DFT-r2SCAN run on PdPtCuGa [Pmmm] finished: states at Fermi level with spin-orbit coupling = 0.18 per eV per atom
r2SCAN+U run on triclinic TiFeLu2O6 [#2] finished: nearest neighbours (Ti–O) = 1.95 Å, nearest neighbours (Fe–O) = 2.07 Å, nearest neighbours (Lu–O) = 2.15 Å